## Sc2NiAg (P4/mmm), (110) surface, 6.7 Å film
PBEsol results
density of states within about 0.2 eV of the Fermi energy: 0.793 states/eV per atom

## TaW5 (C2/m), (100) surface, 4.8 Å film
HSE06 results
density of states within about 0.2 eV of the Fermi energy: 1.003 states/eV per atom

## cubic intermetallic NbMo (Pm3̄m, No. 221), (110) surface, film 11.3 angstroms in thickness
r2SCAN results
density of states within about 0.2 eV of the Fermi energy: 0.794 states/eV per atom

## WPt8 (I4/mmm)
r2SCAN+SOC results
density of states within about 0.2 eV of the Fermi energy: 0.847 states/eV per atom

## tetragonal intermetallic YScRhPt (P4mm, No. 99), (110) surface, film 11.7 angstroms in thickness
HSE12s results
remark: doubtful
density of states within about 0.2 eV of the Fermi energy: 0.435 states/eV per atom

## tetragonal intermetallic SrAu₄ZnIn (I4̄m2, No. 119), (100) surface, film 10.6 angstroms in thickness
PBEsol results
remark: doubtful
density of states within about 0.2 eV of the Fermi energy: 0.293 states/eV per atom

## intermetallic Au₂Al, (001)-oriented film, ~11 Å thick, outermost Au replaced by Zn
optPBE-vdW results
density of states within about 0.2 eV of the Fermi energy: 0.409 states/eV per atom

## tetragonal strontium copper germanide SrCuGe (I4₁md, No. 109)
r2SCAN results
density of states within about 0.2 eV of the Fermi energy: 0.440 states/eV per atom